Simulation summary

Formula	Symmetry	System	Method	Remark	Result	experimental value
HfTiN	Pmn21	neutral N interstitial, 24-atom cell, from the pure elements	PBE	-	E_f -2.6 eV	-
In4GaAlAs6	P1	neutral Al-on-In antisite (site 3 of 4), 24-atom cell, from the pure elements	LDA	doubtful	E_f -0.4 eV	-
trigonal CuPtCo	P3m1, #156	(11-20) slab, 5.3 Å slab	PBEsol	-	net magnetization 0.7 μB/atom	-
orthorhombic MoWGeSi₃	Amm2, #38	(010) slab, 9.2 Å slab	PW91	doubtful	N(E) within ~0.2 eV of EF 0.520 states/eV per atom	-
CuPt-ordered Ga₂PAs	-	(11-20) slab, 4.0 Å slab	revPBE	-	conduction band minimum below the vacuum level 3.6 eV	-
monoclinic Ge₃Si₃N₈	C2, #5	Al_{Ge} center (site 1 of 2), site fraction 1/6	WC	doubtful: it includes the strain energy of another functional's geometry	energy of substitution -1.2 eV	-
rhombohedral Pt₂KS₃	R-3m, #166	Se_{S} center, site fraction 1/12	r2SCAN	-	unit-cell parameter a 7.126 Å; c 19.21 Å; ⟨dNN⟩ (dopant site, 3-fold coordination) 2.470 Å; per-atom volume change ΔV/V0 0.793 %	-
rhombohedral Ni₂Al₃	R-3m, #166	Cu_{Ni} center, dopant: Cu, 12.5%	PBEsol	-	unit-cell parameter a 2.751 Å; c 30.70 Å; ⟨dNN⟩ (dopant site, 12-fold coordination) 2.623 Å; per-atom volume change ΔV/V0 0.487 %	-
MgCd2ZnS4	Amm2	-	PBE	-	polycrystalline shear wave velocity 2.042 km s⁻¹; Debye temperature ΘD from the average sound velocity 234.6 K	-
Sc₄Sb₄SeS₅Te₆	-	freestanding sheet	PBEsol	-	ΔE_mix vs. isostructural 2D Sc₂Sb₂Se₃Te₃ and 2D Sc₂Sb₂S₃Te₃ -3.401 meV atom⁻¹	-
orthorhombic GeSiO₄	C222₁, #20	(110) slab, 10.2 Å slab	vdW-DF-cx	doubtful: it includes the strain energy of another functional's geometry	surface energy γ 1.0 J/m²	-
orthorhombic NiPtGeSi	Pmn2₁, #31	(100) slab, 3.5 Å slab	PBEsol	-	⟨dNN⟩ 2.358 Å; film thickness measured between the outermost atomic centers 2.906 Å; smallest interatomic separation 2.318 Å	-
hexagonal perovskite caesium magnesium chloride	-	(11-20) slab, 14.9 Å slab	AM05	-	IP 6.6 eV	-
hexagonal indium(II) sulfide (InS)	P6₃/mmc, #194	freestanding sheet, 2 layers thick	LDA	-	conduction band minimum below the vacuum level 5.0 eV	-
TiVW2N2	Imm2	(100) surface, 8.4 Å film	PBE	-	WF 3.8 eV	-
LaB6	Pm-3m	-	r2SCAN	-	N(E) within ~0.4 eV of EF 0.127 states/eV per atom	-
NbVN2	P3m1	(11-20) surface, 6.2 Å film	PBE	-	WF 4.2 eV	-
wurtzite InSb	P63mc	(11-20) surface, 6.8 Å film	PBE	-	calculated bandgap 0.7 eV	bulk InSb (zincblende, F-43m): band gap 0.17 eV (300 K)
3R-MoSSe	R3m, #160	freestanding sheet, 1-layer slab	LDA	doubtful: it includes the strain energy of another functional's geometry	formation enthalpy -0.9 eV per atom	-
CsCl-type RhMn	-	(110) slab, 16.9 Å slab	PBEsol	-	surface energy γ 2.3 J/m²	-
orthorhombic zirconium(IV) oxide (ZrO₂)	Pca2₁, #29	(100) slab, 8.0 Å slab	AM05	-	IP 6.9 eV	-
trigonal GaIn₂PAs₂	P3m1, #156	(11-20) slab, 8.4 Å slab	PBE	-	⟨dNN⟩ 2.513 Å; film thickness measured between the outermost atomic centers 7.199 Å; smallest interatomic separation 2.345 Å	-
monoclinic SnSi₄C₃Ge₂	Cm, #8	V_{Si}× center (site 3 of 4), supercell size: 30 atoms	PBEsol	-	N(E) within ~0.4 eV of EF 0.258 states/eV per atom	-
orthorhombic AuLiAsCl	Pmmn, #59	(010) slab, 9.5 Å slab	PBE	doubtful: it includes the strain energy of another functional's geometry	surface energy γ 0.4 J/m²	-
orthorhombic Ga₃P₂As	Imm2, #44	(010) slab, 5.9 Å slab	HSE06@PBE	-	IP 5.5 eV	-
CrSb	-	(10-10) film, about 10 Å thick, with As for the outermost Sb	PBE	-	WF 4.7 eV	-
NaLuO2	I41/amd	(001) surface, 7.5 Å film	HSE06	-	conduction band minimum below the vacuum level 1.3 eV	-
rhombohedral Ge₄Te₃Se	R3m, #160	-	MACE-MPA-0 (machine-learned potential)	-	formation enthalpy -0.1 eV per atom	-
tetragonal lutetium orthotantalate (LuTaO₄)	I4₁/amd, #141	-	PBE	-	stiffness matrix element C44 16.97 GPa; maximum phonon frequency at Γ (simulation cell) 909.2 cm^-1; polycrystalline Poisson's ratio ν (Hill average) 0.378; longitudinal wave speed cL in a polycrystal 4.743 km s⁻¹; polycrystalline shear wave velocity 2.098 km s⁻¹; Debye temperature ΘD from the average sound velocity 290.3 K	-
zinc-blende AlP	F-43m	(110) surface, 7.8 Å film	PBEsol	-	calculated bandgap 1.3 eV	bulk AlP (zincblende, F-43m): band gap 2.43 eV (300 K, indirect)
zinc-blende cadmium(II) telluride	-	(110) slab, 6.9 Å slab	HSE06@PBE	-	calculated bandgap 2.2 eV	bulk CdTe (cubic, F-43m): band gap 1.45 eV
Cd3Zn2O5	R-3m	neutral O vacancy (site 2 of 3), 30-atom cell	PBEsol	-	N(E) within ~0.4 eV of EF 0.053 states/eV per atom	-